Compound, Space group, System, Functional, Remark, Result
monoclinic HfO2, P21/c, "N on O's site next to a vacancy of O, in its lowest form at each charge", DD-r²SCAN, its two charges lie on unlike sites or axes; not checked against measurements, transition level above valence band (0/-1) 4.99 eV; pressure coefficient of the transition level's height above the valence band (0/-1) 8 meV/GPa; pressure coefficient of the transition level's depth below the conduction band (0/-1) 0 meV/GPa
4H-SiC, P63mc, interstitial Mg, r²SCAN with HSE06 band edges + a hydrogenic model with r²SCAN's band mass, a lower state may be missing; the host's gap may be too narrow, transition level above valence band (+2/+1) 2.95 eV; transition level below conduction band (+2/+1) 0.19 eV; transition level above valence band (+1/0) 3.09 eV; transition level below conduction band (+1/0) 0.05 eV